First-principles data

With B3LYP-D4/C-PCM with no outer waters, we obtain for [VO(H₂O₂)(O₂)(H₂O)₃]⁺ in aqueous solution (distorted pentagonal bipyramidal, singlet, ligand bound by 2 O and 1 OH, protonated at O and coordinated O; ligand, in any protonation state: peroxide) a highest normal-mode frequency (harmonic) of 3827 cm⁻¹.
With B3LYP-D4/C-PCM with no outer waters, we obtain for [Ge(C₂H₃O₂)(OH)₃(H₂O)](aq) (trigonal bipyramidal, singlet, ligand bound by 1 carboxyl O; ligand, in any protonation state: acetate) a highest normal-mode frequency (harmonic) of 3797 cm⁻¹.
Calculations on [In(C₈H₅O₄)(OH)(H₂O)₄]⁺ in aqueous solution (octahedral, singlet, ligand bound by 1 carboxyl O, protonated at carboxyl O; ligand, in any protonation state: phthalate) with B3LYP-D4/C-PCM with no outer waters yield a highest normal-mode frequency (harmonic) of 3806 cm⁻¹.
Calculations on the Ge(C₂H₄NO₂)(OH)₅²⁻ ion in water solution (octahedral, singlet, ligand bound by 1 amine N; ligand, in any protonation state: glycinate) with B3LYP-D4/C-PCM with no outer waters yield a highest normal-mode frequency (harmonic) of 3814 cm⁻¹.
Calculations on [Pb(NH₂OH)(OH)(H₂O)₄]⁺ in aqueous solution (distorted pentagonal pyramidal, singlet, ligand bound by 1 amine N, protonated at O on N; ligand, in any protonation state: hydroxylamine) with B3LYP-D4/C-PCM with no outer waters yield a highest normal-mode frequency (harmonic) of 3847 cm⁻¹.
Calculations on [Al(OH)₂(H₂O)₃]⁺ in aqueous solution (trig. bipyramidal, 2S + 1 = 1) with B3LYP-D4/C-PCM with no outer waters yield a highest normal-mode frequency (harmonic) of 3851 cm⁻¹.
With B3LYP-D4/C-PCM with no outer waters, we obtain for the HfCl₆²⁻ ion in water solution (octahedral coordination, spin singlet) a highest normal-mode frequency (harmonic) of 308 cm⁻¹.
Calculations on [Cd(C₂H₃N₃)(H₂O)₅]²⁺ in aqueous solution (octahedral, singlet, ligand bound by 1 ring N, protonated at ring N; ligand, in any protonation state: 1,2,4-triazole) with B3LYP-D4/C-PCM with no outer waters yield a highest normal-mode frequency (harmonic) of 3830 cm⁻¹.